| Formula | Symmetry | Case | Theory | DOS near E_F (about ±0.2 eV) [states/eV per atom] |
|---|---|---|---|---|
| Rh₂In₃ | P3̄m1 | - | WC | 0.652 |
| Ta₄CS₅ | C2/m | (100) face, 7.3 Å film | MS1 | 0.274 |